DFT results

Formula, Symmetry, Case, Method, Remark, Result
amorphous SiO2 with an OH coverage of 4.1 nm⁻², -, "etch step (*O)3SiF + H2O(g) → (*O)2SiF(OH) + *OH (H2O breaking the Si-O back bond), site with one Si atom initially bonded to one F (1.58 Å) and three O (1.60, 1.61, 1.64 Å), 1.45 nm² surface cell", ωB97M-V//r2SCAN+rVV10, "r2SCAN+rVV10 missed its lab check on barriers; a higher saddle may lie on the way; one patch of a glass that a learned potential made; one site of one small amorphous model; the reference surface relaxed to a lower form; the surface is metastable, as it has a lower form", activation barrier (from the adsorbed state) 1.37 eV; transition-state energy (relative to the separated reactants) 0.74 eV; reverse barrier 2.05 eV
Mo(110) with one threefold-site O atom per two top-layer Mo atoms (2×1 periodicity), -, "surface Mo atom (bonded to H, O and 10 Mo, and to S of the adsorbate; 1.1 Å below the adsorbate-free surface's top heavy atom) beside reacted HexSH (split into C6H13S (on Mo) and H (on Mo)), coverage = 0.89/nm2", r2SCAN ΔSCF on r2SCAN+rVV10 geometries, "its lab check passed, but had no case like this; other products may be lower", "core-level Mo 3d5/2 binding energy (from the Fermi level, calibrated to one measured line) 228.14 eV; core-level Mo 3d5/2 binding-energy shift (relative to the substrate's own line) 0.24 eV; initial-state part of the Mo 3d5/2 shift (relative to the substrate's own line) 0.34 eV; final-state (screening) part of the Mo 3d5/2 shift (relative to the substrate's own line) -0.10 eV"
the gas-phase reaction GaH2Cl → GaH2 + Cl, -, -, a collision-limit estimate on ωB97M-V//PBE0-D3(BJ), not checked against measurements, log10 of an upper bound on the high-pressure rate constant in s⁻¹ (200 °C) -32.6; log10 of an upper bound on the high-pressure rate constant in s⁻¹ (300 °C) -24.1; log10 of an upper bound on the high-pressure rate constant in s⁻¹ (400 °C) -18.1
gas-phase electron-impact dissociative ionization e + MnCl(CO) → Mn(CO)⁺ + Cl + 2e, -, -, CCSD(T)//ωB97X-D3(BJ), not checked against measurements; spin-contaminated, thermochemical threshold energy at 0 K 10.77 eV
otherwise hydrogen-terminated Si(110) surface, -, "band of the Si-H stretch of SiH bonded to three Si (one mode per cell) at the reacting site after the step SiH3* → SiH* + H2(g) (at two bonded surface atoms (Ge-SiH3 and Ge-H)), simulation cell of 1.3 nm²", r2SCAN+rVV10, "not checked against measurements; this method's intensities are noisy on Si and Ge, and weak ones by twofold or more; the product may have lower forms", "infrared intensity (per cell, field normal to the surface) 3.4 km/mol"
aqueous equilibrium C6H5O7³⁻ ⇌ C6H4O7⁴⁻ + H⁺, -, "ligand, in any protonation state: citrate", r2SCAN-D4/SMD//B3LYP-D4 with no outer waters and a literature proton hydration energy, the same calculation in ωB97M-V/SMD missed its lab check; the method's mean absolute error on like measurements is 3.4 log units, pKa at 25 °C 30.0
a single Ru adatom on Ru(0001) with Pb in a quarter of its top layer, -, -, DFT (PBEsol), "not checked against measurements; the adatom is metastable, as it's lower once it enters or rearranges the surface; the added element's arrangement is assumed", hopping diffusion barrier in the easiest direction 1.149 eV; barrier for exchange with a surface atom 1.393 eV
Ga2O3 (amorphous), -, "O atom (bonded to 3 Ga; 2.57 Å from the defect) at interstitial H (charge -1; as H on metal; nearest metals Ga at 1.6 Å, Ga at 1.7 Å, Ga at 2.5 Å, Ga at 2.6 Å and Ga at 3.2 Å)", LAK on r2SCAN geometries, such values missed their lab check; a learned potential made the glass; usually not the lowest form at this charge, quadrupole coupling C_Q of ¹⁷O 4.83 MHz
p-OSG (SiCOH) with 2 CH3 per 3 Si (cell composition Si27C18O45H54), -, "reaction Si-O + HCl → Si-Cl + H-O of one molecule with one Si-O bond, one bond selected for low ETS, r = 1.64 Å, θ(Si–O–Si) = 133°, nearest neighbors of attacked Si: 3 O and 1 C, of leaving O: 2 Si", r2SCAN+rVV10, this method missed its lab check on reaction energies; the glass is a bond-switching model, "free energy of reaction (each gas at 1 bar, 25 °C) 0.58 eV; free energy of reaction (each gas at 1 bar, 400 °C) 1.12 eV; free energy of reaction (each gas at 1 bar, 900 °C) 1.80 eV"
Sb 4-atom cluster supported on TiN(111) with a complete NH layer occupying the next layer of N sites, -, "lowest-energy isomer identified, without surface reaction", r2SCAN+rVV10, this method missed its lab check; an idealized termination, binding energy per atom against isolated adatoms (positive if bound) 2.05 eV; energy to detach one atom as an isolated adatom 3.06 eV; binding energy per atom against free atoms (positive if bound) 2.43 eV; energy to split into adsorbed clusters of 2 and 2 atoms 2.82 eV
gas-phase ion-pair formation e⁻ + Se(NH2)(NEtMe) → Se(NEtMe)⁺ + NH2⁻ + e⁻, -, -, r2SCAN-D4//ωB97X-D3(BJ), not checked against measurements, thermochemical threshold energy at 0 K 9.07 eV
w-GaN:Sc with Sc at 8.33% of cation sites, -, "(0001) film, -1% biaxial strain, one Ga44Sc4N48 SQS", DFT-LDA, not checked against measurements, static permittivity perpendicular to c (at fixed strain) 9.81; static permittivity along c (at fixed strain) 11.07
hydrogen interstitial (H_i) in amorphous Ga-Zn oxide with Ga:Zn = 5:1, -, 174-atom model no. 4, r2SCAN + transition-state theory, a learned potential made the glass; not checked against measurements, ratio of the proton's diffusivity to the deuteron's (at 100 °C) 2.1; ratio of the proton's diffusivity to the deuteron's (at 200 °C) 1.8; ratio of the proton's diffusivity to the deuteron's (at 300 °C) 1.7; ratio of the proton's diffusivity to the deuteron's (at 400 °C) 1.5
reaction Ir(Me-amd)(CO)2* + O* → Ir(CO)2* + CH3NC(CH3)(O)NCH3* on Ir(111), -, "Me-amd: N,N'-dimethylacetamidinate", harmonic transition-state theory on RPBE//rev-vdW-DF2, "only an estimate, as no saddle converged; further bonds break past the saddle", "log10 of the forward rate constant in s⁻¹ (200 °C, per site at unit coverages) -8.1; log10 of the forward rate constant in s⁻¹ (300 °C, per site at unit coverages) -4.7; log10 of the forward rate constant in s⁻¹ (400 °C, per site at unit coverages) -2.4; log10 of the backward rate constant in s⁻¹ (300 °C, per site at unit coverages) 4.6"
L12 Pt3Ag, Pm-3m, -, r2SCAN + SOC, not checked against measurements, electron-phonon coupling constant λ 0.427; transport electron-phonon coupling constant λ_tr 0.406; logarithmic average phonon energy ω_log 11.0 meV
polar orthorhombic (Pca21) HfO2 with Al on 6.25% of the cation sites and compensating vacancies on 1.56% of the O sites, -, "(001) film at +1% biaxial strain, one quasi-random Hf30Al2O63 cell, uniform polarization reversal through the tetragonal structure", DFT (r2SCAN), "not checked against measurements; the tetragonal structure is no minimum here, so the path may pass by others", "switching barrier 38.6 meV per formula unit; energy of the reversed state relative to the start, with the dopants left in place 33.7 meV per formula unit; spontaneous polarization (half the charge switched along c) 37.8 μC/cm²"
Ag(111) substrate with a pseudomorphic Pt coating, -, -, DFT (PBEsol), the same calculation in r2SCAN+rVV10 missed its lab check on wetting; the program warned about an electronic state, binding energy per atom of the first monolayer against free atoms (positive if bound) 6.14 eV
the aqueous cleavage of the Si-F bond of Si(OSiH3)2(OH)-F (a cluster model of fluorinated SiO2) by OH⁻, -, "3 further explicit waters, etchant at 1 mol/L, associative path", LC-ωPBE-D3(BJ)/SMD//B3LYP-D4, this method missed its lab check, "Gibbs energy barrier at 25 °C (largest rise from the reactants or any minimum reached first) 64.9 kJ/mol; log10 of the Eyring rate per bond in s⁻¹ (25 °C, 1 mol/L of etchant) 1.4"
an O vacancy in amorphous In-Zn oxide (In:Zn = 1:1), -, 162-atom sample no. 7, DFT (r2SCAN), a learned potential made the glass; not checked against measurements; the RPA puts such levels lower in energy, "transition level below conduction band (+2/0, between each charge's most stable site) -0.65 eV"
vacant O site at the 180° domain wall lying in the (010) plane of the polar o-phase (Pca2₁) of HfO2, -, "sign-flipped tetragonal distortion, zero polar-layer shift, Pbca-like at the wall, q = +2, defect at x = 0.25, y = 0.75, z = 0.25 of the nonpolar parent cell, 3-fold O site, areal density 1/(106 Å²) on the wall, wall migration with oxygen passing through the plane of cations", r2SCAN+rVV10, not checked against measurements, barrier for the same area of wall without the defect 1.570 eV
wurtzite AlN with Be on 8.33% of the cation sites and Si on 8.33% of the cation sites, -, "stress-free, one quasi-random Al40Be4Si4N48 cell, single domain", DFT (PBEsol), the same calculation in r2SCAN+rVV10 missed its lab check, "piezoelectric constant d33 5.8 pm/V; piezoelectric constant d31 -2.4 pm/V; piezoelectric constant d15 -2.6 pm/V; piezoelectric constant d33,f of a clamped film (along c) 4.36 pm/V"
NH2/NH-terminated amorphous Si3N4 after structural rearrangement, -, "one impact of a neutral 15 eV Ar atom, incident along the normal, aimed at a point 0.1 Å from the middle of the widest gap between the top atoms, on a line that passes 1.87 Å from H 2.1 Å below the top and 0.54 Å from N 3.1 Å below the top, slab at 0 K, depths below the host's highest atom, negative above it", r2SCAN molecular dynamics, "the total energy wasn't well conserved; one trajectory, not a mean; a learned potential made the glass", gain in potential energy (at 63.9 fs) 10.36 eV; gain in potential energy (at 91.5 fs) 9.06 eV; gain in potential energy (at 172.5 fs) 5.43 eV; gain in potential energy (at 222 fs) 4.28 eV; gain in potential energy (at 272.6 fs) 3.46 eV; gain in potential energy (at 337.5 fs) 2.70 eV
reaction of GeCl4 with SiH4 to form GeCl3SiH3 and HCl in the gas phase, -, -, ωB97M-V//ωB97X-D3(BJ), -, Eckart tunneling factor at the highest transition state (100 °C) 2.4; Eckart tunneling factor at the highest transition state (200 °C) 1.7; Eckart tunneling factor at the highest transition state (300 °C) 1.4; Eckart tunneling factor at the highest transition state (400 °C) 1.3
cubic rhodium, Fm-3m, "interstitial O diffusion, H2O and H2 partial pressures of 1 bar each, dilute-solution approximation, compound formation neglected", PBEsol + harmonic transition-state theory on rescaled r2SCAN geometries and vibrations, the same calculation in r2SCAN missed its lab check on diffusivities, log10 of the permeability in atoms/(m s) (100 °C) -51.9; log10 of the permeability in atoms/(m s) (400 °C) -19.6; log10 of the permeability in atoms/(m s) (800 °C) -4.5